[DFT (PBE)] Sr2OBr2 [Cmmm]: density = 4.247 g/cm3, mean nearest-neighbour distance = 2.819 angstrom, unit cell dimension a = 5.565 angstrom, b-axis lattice constant = 13.75 angstrom, c-axis length = 3.587 angstrom, avg. NN distance at the Sr site (2 neighbors) = 2.448 angstrom